r2SCAN+rVV10 predicts that the reaction Hf(NMe2)4 → C8H23HfN4* + H* (by C-H scission; Hf(NMe2)4 = tetrakis(dimethylamido)hafnium) at a full inhibitor layer of diethyl disulfide (bound by Et2S2 → 2 C2H5S*; 2.7 per nm²) on bare W(110) (1.48 nm² cell) (remark: the inhibitors move aside, over an unknown barrier) has a net Bader charge of the reacting W atom at the TS of 0.21 e, a net Bader charge of the reacting C atom at the TS of 0.44 e and a net Bader charge of the reacting H atom at the TS of -0.33 e.
r2SCAN+rVV10 gives the reaction Ru(dmbd)(CO)3 → Ru(dmbd)(CO)2* + CO* (Ru(dmbd)(CO)3 = tricarbonyl(2,3-dimethylbutadiene)ruthenium) on uncovered WC(0001) terminated by W (0.88 nm² periodic slab model) (remark: other bonds change too) a net Bader charge of the reacting W atom at the TS of 1.32 e, a net Bader charge of the reacting Ru atom at the TS of 0.42 e and a net Bader charge of the reacting C atom at the TS of 0.21 e.
r2SCAN+rVV10 gives the reaction Ru(EtCp)2 → C14H17Ru* + H* (by C-H scission, on the surface's metal atoms; Ru(EtCp)2 = bis(ethylcyclopentadienyl)ruthenium) at a full inhibitor layer of (dimethylamino)trimethylsilane (bound by SiMe3(NMe2) → SiC5H14N* + ½ H2; 2.0 per nm²) on bare tetragonal W2N(001), β-Mo2N-type (1.46 nm² periodic slab model) (remark: its electronic state is in doubt; the slab has a lower form) a net Bader charge of the reacting W atom at the TS of 0.84 e, a net Bader charge of the reacting C atom at the TS of -0.38 e and a net Bader charge of the reacting H atom at the TS of -0.16 e.
r2SCAN+rVV10 predicts that the reaction C2H5O* + H2 → EtOH + H* at a full inhibitor layer of ethanol (bound by EtOH + OH* → C2H5O* + H2O; 3.4 per nm²) on amorphous WO3 with 4.1 OH per nm² (a model of tungsten's native oxide) (1.46 nm² cell) (remark: one patch of a glass that a learned potential made) has a net Bader charge of the reacting W atom at the TS of 3.00 e and a net Bader charge of the reacting O atom at the TS of -1.09 e.